First-principles data

[r²SCAN] cubic CInLi in F-43m, cubic: mean atomic volume = 12.9 Å³/atom
[r²SCAN] cubic PbS4Zn3 in P-43m, cubic, keeping the HgZn3S4 lattice: mean nearest-neighbor separation = 2.356 Å, ⟨dNN⟩ (Pb site, 4-fold coordination) = 2.682 Å
[r²SCAN] orthorhombic As2Ga4InSb3 in Imm2, orthorhombic: cell length a = 4.261 Å, unit-cell parameter b = 21.36 Å, lattice parameter c = 6.036 Å, density = 5.494 g/cm3, mean nearest-neighbor separation = 2.545 Å, shortest As–X distance (X in the first shell) = 2.458 Å
[SevenNet-l3i5 (machine-learned potential)] orthorhombic La2NiZn in Amm2, orthorhombic (remark: doubtful: it relaxed to a cell whose proportions differ from the given one's by over 8%): mean atomic volume = 25.2 Å³/atom
[LDA] tetragonal AgCuS4Tl2 in I-42m, tetragonal: softest optical mode frequency at q = 0 (negative if unstable) = 42.70 cm-1
[vdW-DF2] monoclinic ordered Lu2Te1.5S1.5 in Pm, monoclinic: orientationally averaged effective hole mass (harmonic average) = 0.395 m₀
[PET-OMat-S (machine-learned potential)] HfRuIrAl in F-43m (remark: without LO-TO splitting): top zone-centre optical mode = 271 cm-1
[r²SCAN] Cd2Sn2P3Sb in C2, +4.5% biaxial strain in the (010) plane: softest optical mode frequency at q = 0 (negative if unstable) = 52.46 cm-1